Calculations on the initial uptake of MoCl5 with no inhibitor on Mo(110) (bare) versus SiOCH, represented by methylated amorphous SiO₂ with 2.8 Si–CH₃ and 1.4 OH per nm² (precursor supplied at 10 Pa) with transition-state theory on rev-vdW-DF2//r²SCAN+rVV10 (no better than guessing on published processes) (remark: this method missed its lab check on sticking probabilities; first steps on ideal surfaces, not a film's selectivity; one patch of a glass that a learned potential made; the slab may have a lower form; this approach missed its lab check on selectivity; uptake on Mo(110) may be too high) yield a log10 of the uptake rate ratio of Mo(110) to SiOCH at 250 °C of 4.2, a log10 of the uptake rate ratio of Mo(110) to SiOCH at 400 °C of 4.3 and a log10 of the uptake rate ratio of Mo(110) to SiOCH at 550 °C of 4.4.